DFT-r2SCAN run on LaCo2Ni3 (space group No. 65) finished: volumetric mass density = 8.31 g/cm³, signed distance to the hull of all other phases (positive above) = 101 meV per atom, atomization energy per atom = 4.63 eV/atom, electronic density of states at the Fermi level N(EF) = 0.62 per eV per atom
r²SCAN+rVV10 run on Li2ThF6 (space group No. 150) finished: volumetric mass density = 6.09 g/cm³, signed distance to the hull of all other phases (positive above) = 40 meV per atom, atomization energy per atom = 5.54 eV/atom
DFT-r2SCAN run on AgCoCl3 (space group No. 167) finished: volumetric mass density = 4.47 g/cm³, signed distance to the hull of all other phases (positive above) = 44 meV per atom, atomization energy per atom = 3.12 eV/atom
r²SCAN+U run on Mn2TeO6 (space group No. 162) finished: volumetric mass density = 5.90 g/cm³, signed distance to the hull of all other phases (positive above) = 128 meV per atom, electronic density of states at the Fermi level N(EF) = 0.39 per eV per atom [lab value: Mn2TeO6 (trirutile, P42/mnm): density = 5.72 g/cm³ (powder, X-ray density)]
r²SCAN+rVV10 run on Ba2MnI2F4 (space group No. 139) finished: volumetric mass density = 4.81 g/cm³, atomization energy per atom = 4.55 eV/atom
DFT-PBE run on HoWB4 (space group Cmmm) finished: volumetric mass density = 10.27 g/cm³, signed distance to the hull of all other phases (positive above) = 7 meV per atom, electronic density of states at the Fermi level N(EF) = 0.06 per eV per atom
DFT-PBE run on Pd4Bi (space group I4/m) finished: volumetric mass density = 12.23 g/cm³, signed distance to the hull of all other phases (positive above) = -2 meV per atom, atomization energy per atom = 3.69 eV/atom, electronic density of states at the Fermi level N(EF) = 0.47 per eV per atom
DFT-r2SCAN run on PdPtF6 (space group R-3) finished: volumetric mass density = 6.59 g/cm³, signed distance to the hull of all other phases (positive above) = -95 meV per atom, atomization energy per atom = 3.41 eV/atom
DFT-r2SCAN run on SrSc2O4 (space group No. 63) finished: volumetric mass density = 4.56 g/cm³, signed distance to the hull of all other phases (positive above) = 31 meV per atom, atomization energy per atom = 6.65 eV/atom [lab value: SrSc2O4 (Pnma): density = 4.59 g/cm³]
DFT-PBE run on UNCl (space group No. 129) finished: volumetric mass density = 7.69 g/cm³, signed distance to the hull of all other phases (positive above) = -66 meV per atom, atomization energy per atom = 5.93 eV/atom, electronic density of states at the Fermi level N(EF) = 1.06 per eV per atom
DFT-r2SCAN run on Li2Pd2Bi (space group No. 166) finished: volumetric mass density = 8.64 g/cm³, atomization energy per atom = 3.16 eV/atom, electronic density of states at the Fermi level N(EF) = 0.379 per eV per atom
DFT-r2SCAN run on CsLuO2 (space group No. 122) finished: volumetric mass density = 6.21 g/cm³, signed distance to the hull of all other phases (positive above) = 30 meV per atom, atomization energy per atom = 5.48 eV/atom [lab value: CsLuO2 (phase not stated): density = 7.8 g/cm³]
DFT-r2SCAN run on Ba3In2As4 (space group No. 15) finished: volumetric mass density = 5.32 g/cm³, signed distance to the hull of all other phases (positive above) = -28 meV per atom, atomization energy per atom = 3.57 eV/atom
DFT-r2SCAN run on L11 PtCu (space group R-3m) finished: volumetric mass density = 15.77 g/cm³, atomization energy per atom = 4.97 eV/atom, electronic density of states at the Fermi level N(EF) = 0.38 per eV per atom [lab value: PtCu (hongshiite, R-3m): density = 15.63 g/cm³]
DFT-r2SCAN run on PbSeO3 (space group No. 76) finished: volumetric mass density = 6.86 g/cm³, signed distance to the hull of all other phases (positive above) = 16 meV per atom, atomization energy per atom = 3.87 eV/atom [lab value: PbSeO3 (monoclinic, P21/m): density = 7 g/cm³ (298 K)]
r²SCAN+U+rVV10 run on AgMnSbBr6 (space group No. 34) finished: volumetric mass density = 4.91 g/cm³, signed distance to the hull of all other phases (positive above) = 40 meV per atom
DFT-r2SCAN run on CuZn2GaS4 (space group No. 31) finished: volumetric mass density = 4.26 g/cm³, signed distance to the hull of all other phases (positive above) = 7 meV per atom, atomization energy per atom = 3.53 eV/atom
DFT-r2SCAN run on CsCl-type LaIn (space group No. 221) finished: volumetric mass density = 6.79 g/cm³, atomization energy per atom = 3.81 eV/atom, electronic density of states at the Fermi level N(EF) = 0.43 per eV per atom
r²SCAN+rVV10 run on RbSnSb (space group No. 44) finished: volumetric mass density = 4.89 g/cm³, signed distance to the hull of all other phases (positive above) = 63 meV per atom, atomization energy per atom = 2.73 eV/atom
r²SCAN+rVV10 run on ZrNb6C (space group No. 139) finished: volumetric mass density = 8.07 g/cm³, signed distance to the hull of all other phases (positive above) = 47 meV per atom, atomization energy per atom = 7.01 eV/atom, electronic density of states at the Fermi level N(EF) = 1.01 per eV per atom
r²SCAN+rVV10 run on RbSb (space group P212121) finished: volumetric mass density = 4.11 g/cm³, signed distance to the hull of all other phases (positive above) = -41 meV per atom, atomization energy per atom = 2.38 eV/atom [lab value: density = 4.08 g/cm³ (X-ray)]
DFT-r2SCAN run on Ti3O (space group No. 167) finished: volumetric mass density = 4.88 g/cm³, signed distance to the hull of all other phases (positive above) = 10 meV per atom, atomization energy per atom = 5.74 eV/atom, electronic density of states at the Fermi level N(EF) = 0.43 per eV per atom
DFT-r2SCAN run on Lu2NiBC2 (space group No. 129) finished: volumetric mass density = 9.82 g/cm³, signed distance to the hull of all other phases (positive above) = 101 meV per atom, atomization energy per atom = 6.30 eV/atom, electronic density of states at the Fermi level N(EF) = 0.44 per eV per atom
DFT-r2SCAN run on NbTcN (space group No. 129), spin polarization neglected finished: volumetric mass density = 9.44 g/cm³, atomization energy per atom = 6.70 eV/atom, electronic density of states at the Fermi level N(EF) = 0.467 per eV per atom